Calculated properties

GdPt₃Ge [P4mm, tetragonal] was studied in PET-OMat-S (machine-learned potential), where its formation energy equals -0.91 eV per atom.
Within revTPSS, Mn6FeInO2 [Fm-3m] (remark: doubtful: it includes the strain energy of another functional's geometry) is found to have a formation energy of -0.23 eV per atom.
In4NSb3 [P3m1] was studied in AM05, where its density of states within about 0.2 eV of the Fermi level equals 0.206 states/eV per atom.
Within r2SCAN meta-GGA, alpha-WB [I41/amd] (+4.5% uniaxial strain along [100]) is found to have a reflectance at 589 nm of 61.85 %, a refractive index at 589 nm of 3.317, an extinction coefficient at 589 nm of 4.018, a refractive index at 193 nm of 2.370 and an extinction coefficient at 193 nm of 2.503.
Cs₂NaZnF₆ [Fm3̄m, cubic] ((111) in-plane biaxial strain of +0.5%) was studied in HSE06 hybrid DFT (remark: doubtful: the average over energy may be far from the value at the Fermi level itself, and can even change the other way), where its density of states within about 0.2 eV of the Fermi level equals 0.851 states/eV per atom.
CsHP2MoO9 [P21/c] was studied in DD-r²SCANH+SOC, where its theoretical smallest direct gap equals 6.938 eV.
C₄H₉N₇ [P2₁/m, monoclinic] was studied in r²SCAN+D3(BJ), where its electron effective mass equals 2.05 electron masses.
AlB2N2P [P3m1] was studied in MACE-MPA-0 (machine-learned potential), where its formation energy equals -0.62 eV per atom.
Within r2SCAN meta-GGA, PdB [I4₁/amd, tetragonal] is found to have a volume of 10.6 Å³ per atom.
Within DFT-LDA, MgCd₄Zn₃Se₈ [P3m1, trigonal] (remark: doubtful: it includes the strain energy of another functional's geometry) is found to have a formation energy of -0.60 eV per atom.
Within AM05, ordered TiIn₀.₅Ga₀.₅ [P4/mmm, tetragonal] (remark: doubtful: it includes the strain energy of another functional's geometry) is found to have a formation energy of -0.38 eV per atom.
Ti₄NbCN₄ [R3m, rhombohedral] was studied in r2SCAN meta-GGA, where its lattice constant a equals 3.025 Å, its lattice constant c equals 37.45 Å, its density equals 5.914 g/cm³ and its mean distance to the nearest neighbour equals 2.133 Å.
Within SevenNet-0 (machine-learned potential), SrReF₆ [R3̄m, rhombohedral] is found to have a formation energy of -2.68 eV per atom.
Co₃Al₂ [P4/mmm, tetragonal] was studied in DFT (PBEsol), where its magnetic moment equals 0.40 μB per atom.
MgCd₃Zn₂S₆ [P3m1, trigonal] was studied in HSE06 hybrid DFT, where its theoretical smallest direct gap equals 2.511 eV and its hole mass (harmonic mean over directions) equals 0.577 m_e.
Cu2NiAl3 [P4/mmm] (on the lattice of Ru2NiAl3) was studied in r2SCAN meta-GGA, where its density of states within about 0.2 eV of the Fermi level equals 0.198 states/eV per atom.
Mg2InSbO6 [R3] (+2% uniaxial strain along [0001]) was studied in r2SCAN meta-GGA, where its theoretical band gap equals 2.95 eV.
BaCaBiF [P4/nmm, tetragonal] was studied in HSE06 hybrid DFT, where its volume equals 30.8 Å³ per atom.
Within BLYP, SnGe₃SSe₃ [I4mm, tetragonal] is found to have an electron effective mass of 3.20 electron masses.
H₄NiNBr₃ [P6₃, hexagonal] was studied in DFT (PBEsol), where its formation energy equals -0.60 eV per atom.
ScCuF6 [R-3m] was studied in MS-PBEl, where its magnetic moment equals 0.25 μB per atom.
CaLi₄P₂ [R3̄m, rhombohedral] was studied in PBEsol+D3(BJ), where its electron effective mass equals 0.42 electron masses.
W₂Ru₅Al [Amm2, orthorhombic] (in the unit cell of W₂Ru₅Co) was studied in r²SCAN+rVV10, where its theoretical band gap equals 0.00 eV.
InGaBi2 [P3m1] was studied in MACE-MPA-0 (machine-learned potential), where its volume equals 35.9 Å³ per atom.
HfSn₂PtS₈ [P3m1, trigonal] ((0001) in-plane biaxial strain of +1.2%) was studied in GW (G0W0@HSE06), where its theoretical band gap equals 1.66 eV.
Ge₄SiC₃ [Pmm2, orthorhombic] was studied in rev-vdW-DF2, where its theoretical band gap equals 0.26 eV.
Within r2SCAN meta-GGA, Ag4Mg5Tl [P4/mmm] (+4.5% biaxial strain in the (001) plane) is found to have a lattice constant a of 3.439 Å, a lattice constant c of 16.64 Å, a density of 6.391 g/cm³, a mean distance to the nearest neighbour of 2.920 Å, a shortest distance from Mg to its first shell of neighbours of 2.887 Å and a longest distance from Mg to its first shell of neighbours of 3.439 Å.
Within r2SCAN meta-GGA, AlIn₂Ga₂N₅ [Immm, orthorhombic] is found to have a theoretical band gap of 1.26 eV.
Pd₂NiSn₄ [R3̄m, rhombohedral] was studied in rMS-RPBEl, where its density of states within about 0.2 eV of the Fermi level equals 0.362 states/eV per atom.
Within HSEsol, AlMo₅ [Cmmm, orthorhombic] ((010) plane strained biaxially by +1.5%, remaining dimensions unchanged) is found to have a density of states within about 0.2 eV of the Fermi level of 0.660 states/eV per atom, an energy relative to the unstrained cell of 11.95 meV/atom and a mean in-plane stress, positive in tension of 8.071 GPa.
Nb3VCo2Si4 [C2] was studied in HSE06 hybrid DFT, where its formation energy equals -0.58 eV per atom.
InAl₅P₂As₄ [Cm, monoclinic] was studied in HSEsol, where its theoretical smallest direct gap equals 2.204 eV.